First-principles data

compound	system	method	remark	ZPE-uncorrected reaction energy (electronic energies only) [eV]	reaction Gibbs energy at 200 °C with all gaseous species at partial pressures of 1 bar [eV]	reaction Gibbs energy at 300 °C with all gaseous species at partial pressures of 1 bar [eV]	reaction Gibbs energy at 400 °C with all gaseous species at partial pressures of 1 bar [eV]
TiSi2 deposition via TiI4(g) + 3 Si2H6(g) → TiSi2(s) + SiI4(g) + 3 H2(g) + 3 SiH4(g)	-	RPBE//rev-vdW-DF2	this method missed its lab check, putting depositions too far uphill	0.12	-1.24	-1.49	-1.73
reaction 1/2 [Cu(iPr-amd)]2(g) + 1/2 H2O2(g) → Cu(s) + CH3CH(CH3)NC(CH3)NC(CH3)CH3(g) + H2O(g)	iPr-amd: N,N'-diisopropylacetamidinate	r2SCAN+rVV10//rev-vdW-DF2	this method missed its lab check, putting depositions too far uphill	-1.30	-2.29	-2.48	-2.67
reaction Sc(Me-amd)Cp2(g) + 1/2 Si2Cl6(g) → ScSi(s) + 2 CpH(g) + 2 C2H2(g) + N2(g) + 3 HCl(g)	Me-amd: N,N'-dimethylacetamidinate	optB88-vdW//rev-vdW-DF2	this method missed its lab check, putting depositions too far uphill	10.82	5.58	4.63	3.69
the reaction 5 MoOCl4(g) + 8 SiH4(g) → Mo5Si3(s) + 5 SiCl4(g) + 11 H2(g) + 5 H2O(g)	-	optB88-vdW//rev-vdW-DF2	this method missed its lab check, putting depositions too far uphill	-13.51	-16.91	-17.70	-18.51
the reaction 1/2 [NiCl2]2(g) + 1/3 B2H6(g) → Ni(s) + 2/3 BCl3(g) + H2(g)	-	rev-vdW-DF2	this method missed its lab check, putting depositions too far uphill	-1.82	-2.20	-2.26	-2.32
reaction Ru(hfac)2(CO)2(g) + 6 HCOOH(g) → Ru(s) + 18 CO(g) + H2(g) + 12 HF(g)	hfac: hexafluoroacetylacetonate	optB88-vdW//rev-vdW-DF2	this method missed its lab check, putting depositions too far uphill	13.75	-5.80	-9.47	-13.12
gas–solid reaction WOF4(g) + 2 Al(CH3)3(g) → W(s) + 2 Al(CH3)F2(g) + CO(g) + 3 CH4(g), written per WOF4 molecule	-	r2SCAN+rVV10//rev-vdW-DF2	this method missed its lab check, putting depositions too far uphill	-3.25	-4.92	-5.26	-5.59
the reaction CoCp2(g) + 5/7 (CH3)3CNH2(g) → Co(s) + 15/7 CpH(g) + 5/7 CH3C(CH2)NH2(g)	-	rev-vdW-DF2	this method missed its lab check, putting depositions too far uphill	0.94	-0.04	-0.23	-0.41
reaction Mo(N(CH3)2)4(g) + 6 SiH2I2(g) → MoSi2(s) + 4 SiHI3(g) + 4 CH3NCH2(g) + 6 H2(g)	-	RPBE//rev-vdW-DF2	this method missed its lab check, putting depositions too far uphill	1.08	-3.86	-4.72	-5.60
the reaction CoCp(CO)2(g) + 2 SiH3CH3(g) → CoSi2(s) + CpH(g) + 2 CO(g) + 3/2 H2(g) + 2 CH4(g)	-	r2SCAN+rVV10//rev-vdW-DF2	this method missed its lab check, putting depositions too far uphill	-0.46	-2.44	-2.84	-3.24
reaction Ni(iPr-amd)2(g) + AlH3(N(CH3)3)(g) → NiAl(s) + 2 CH3CH(CH3)NC(CH3)NC(CH3)CH3(g) + N(CH3)3(g) + 5/2 H2(g)	iPr-amd: N,N'-diisopropylacetamidinate	rev-vdW-DF2	this method missed its lab check, putting depositions too far uphill	-0.50	-3.42	-3.95	-4.47
reaction Ir(CH2CHCH2)(CO)3(g) + 1/3 NH3(g) → Ir(s) + 3/2 C2H2(g) + 3 CO(g) + 3/2 H2(g) + 1/6 N2(g)	-	RPBE//rev-vdW-DF2	this method missed its lab check, putting depositions too far uphill	5.30	1.53	0.86	0.20
reaction Mo(N(CH3)2)4(g) + 4 BH3(g) → Mo(s) + 4 BH2N(CH3)2(g) + 2 H2(g)	-	r2SCAN+rVV10//rev-vdW-DF2	this method missed its lab check, putting depositions too far uphill	-8.31	-8.51	-8.59	-8.66
the reaction ZrCl4(g) + 4/3 Si3H8(g) → ZrSi2(s) + 2 SiCl2(g) + 16/3 H2(g)	-	optB88-vdW//rev-vdW-DF2	this method missed its lab check, putting depositions too far uphill	2.89	0.00	-0.53	-1.07
reaction of one gaseous Pt(CH3)2(CO)2 with one gaseous H2 to give solid platinum plus 2 gaseous CO and 2 gaseous CH4	-	optB88-vdW//rev-vdW-DF2	this method missed its lab check, putting depositions too far uphill	-0.80	-1.95	-2.19	-2.43
reaction Rh(EtCp)(chd)(g) + 13/2 O3(g) → Rh(s) + C6H6(g) + 7 CO2(g) + 11/2 H2O(g)	chd: 1,3-cyclohexadiene	optB88-vdW//rev-vdW-DF2	this method missed its lab check, putting depositions too far uphill	-49.71	-53.55	-54.39	-55.23